First-principles data

When the removal of one surface atom as ZrF4(g) on initially bare monoclinic ZrO2 (-111) surface after exchanging 10.5 O nm⁻² for 2 F apiece (1.33 nm² cell) is calculated with rev-vdW-DF2//r2SCAN+rVV10 (remark: not checked against measurements; a rebuilt layer, which a real surface needn't reach; an upper bound), the E_rem, lowest value among the sites found, any ligands sourced from the surface is 1.85 eV. When the removal of one surface atom as SiF2(g) on Si(110) with a full top-site H termination (one H per top Si atom) after adsorbing 4.8 HF per nm² (1.25 nm² cell) is calculated with HSE06//r2SCAN+rVV10 (remark: not checked against measurements; a rebuilt layer, which a real surface needn't reach; an upper bound), the E_rem, lowest value among the sites found, any ligands sourced from the surface is 1.80 eV. When the removal of one surface atom as GeO(g) on Si0.5Ge0.5(100)-(2×1) precovered with 1 ML Cl (one per dimer atom), after adsorptive uptake of 6.5 O/nm² (1.23 nm² cell) is calculated with RPBE//r2SCAN+rVV10 (remark: not checked against measurements; a rebuilt layer, which a real surface needn't reach; an upper bound; one random arrangement of the alloy), the E_rem, lowest value among the sites found, any ligands sourced from the surface is 1.61 eV. We ran RPBE//r2SCAN+rVV10 on the removal of one surface atom as H2O(g) on amorphous HfO2 with 6.7 OH per nm², after adsorbing 5.0 HCl per nm² (1.20 nm² cell) (remark: not checked against measurements; a rebuilt layer, which a real surface needn't reach; an upper bound; one patch of a glass that a learned potential made) and found that its E_rem, lowest value among the sites found, any ligands sourced from the surface is 0.10 eV. When the removal of one surface atom as H2O(g) on hydroxylated rutile SnO2(110), with 4.7 terminal OH and 4.7 bridging OH per nm², after adsorbing 3.1 HCl per nm² (1.29 nm² cell) is calculated with rev-vdW-DF2//r2SCAN+rVV10 (remark: not checked against measurements; an upper bound; sensitive to the slab's thickness), the E_rem, lowest value among the sites found, any ligands sourced from the surface is 0.77 eV. We ran RPBE//r2SCAN+rVV10 on the removal of one surface atom as NH3(g) on NH2/NH-bearing a-Si3N4 + 1.7 HF(ads)/nm² in a rearranged geometry (1.16 nm² cell) (remark: not checked against measurements; a rebuilt layer, which a real surface needn't reach; an upper bound; one patch of a glass that a learned potential made) and found that its E_rem, lowest value among the sites found, any ligands sourced from the surface is 1.22 eV. When the removal of one surface atom as Ni(g) on initially unpassivated NiAl(110) with chlorine adsorbed to an areal density of 1.1 atoms/nm² (0.92 nm² cell) is calculated with r2SCAN+rVV10 (remark: not checked against measurements; an upper bound), the E_rem, lowest value among the sites found, any ligands sourced from the surface is 5.46 eV. When the removal of one surface atom as WCl5(g) on initially clean W(110) after adsorption of 10.6 Cl atoms per nm² (0.85 nm² cell) is calculated with r2SCAN+rVV10 (remark: not checked against measurements; an upper bound), the E_rem, lowest value among the sites found, any ligands sourced from the surface is 8.24 eV. When the removal of one surface atom as CO(g) on O/diamond(100), coverage 4.0 O nm⁻², adsorbed on the clean 2×1 reconstruction with symmetric dimers (1.01 nm² cell) is calculated with HSE06//r2SCAN+rVV10 (remark: not checked against measurements; a rebuilt layer, which a real surface needn't reach; an upper bound; r2SCAN+rVV10's magnetism here may be an artefact), the E_rem, lowest value among the sites found, any ligands sourced from the surface is 2.32 eV. We ran r2SCAN+rVV10 on the removal of one surface atom as H2O(g) on HF/α-Al2O3(0001) adsorption system (15.3 molecules nm⁻², initially clean surface) (1.37 nm² cell) (remark: not checked against measurements; a rebuilt layer, which a real surface needn't reach; an upper bound) and found that its E_rem, lowest value among the sites found, any ligands sourced from the surface is 2.76 eV. We ran rev-vdW-DF2//r2SCAN+rVV10 on the removal of one surface atom as SiCl4(g) on HCl/SiO2(0001) (α-quartz, 7.0 molecules nm⁻² adsorbed on the clean siloxane-bridged surface) (1.44 nm² cell) (remark: not checked against measurements; a rebuilt layer, which a real surface needn't reach; an upper bound) and found that its E_rem, lowest value among the sites found, any ligands sourced from the surface is 2.53 eV. We ran r2SCAN+rVV10 on the removal of one surface atom as GeH4(g) on initially bare Ge(100), with buckled dimers (p(2×2)), after adsorbing 4.7 H per nm² (1.28 nm² cell) (remark: not checked against measurements; an upper bound) and found that its E_rem, lowest value among the sites found, any ligands sourced from the surface is 4.40 eV.